hexagonal VWRh6 [P-6m2] / r²SCAN / bulk modulus K 297 GPa
C15 Laves phase BaPt2 / r²SCAN / bulk modulus K 116 GPa